Computed values

When Ru(EtCp)(dmpd) adsorbed on Ru(10-15) (dmpd: 2,4-dimethylpentadienyl) is calculated with rev-vdW-DF2 (remark: this method missed its lab check on binding energies), the harmonic free energy of adsorption at 10 Pa (200 °C) is -2.82 eV, the harmonic free energy of adsorption at 10 Pa (300 °C) is -2.54 eV and the harmonic free energy of adsorption at 10 Pa (400 °C) is -2.26 eV.
We ran r²SCAN+rVV10//rev-vdW-DF2 on Mo(111) with adsorbed BH2Cl (remark: the same calculation in rev-vdW-DF2 missed its lab check on binding energies; some starts fell apart, so it may be short-lived) and found that its harmonic free energy of adsorption at 10 Pa (200 °C) is -1.58 eV, its harmonic free energy of adsorption at 10 Pa (300 °C) is -1.32 eV and its harmonic free energy of adsorption at 10 Pa (400 °C) is -1.07 eV.